{"formula": "HfSSe-on-HfSe2 bilayer, AbC AbC stacked, with the HfSSe layer ordered Se-Hf-S upward", "case": "atomic planes listed from the bottom, A/B/C for anions, layers strained to share one in-plane unit cell", "xc": "rev-vdW-DF2", "remark": "not checked against measurements; sensitive to the choice of valence shells", "interlayer spacing d (between the facing atomic planes) [Å]": 3.018}
{"formula": "SnSSe-on-ZrS2 bilayer, AbC AbC stacked, with the SnSSe layer ordered Se-Sn-S upward", "case": "atomic planes listed from the bottom, A/B/C for anions, layers strained to share one in-plane unit cell", "xc": "optB86b-vdW", "remark": "not checked against measurements; sensitive to the choice of valence shells", "interlayer spacing d (between the facing atomic planes) [Å]": 3.007}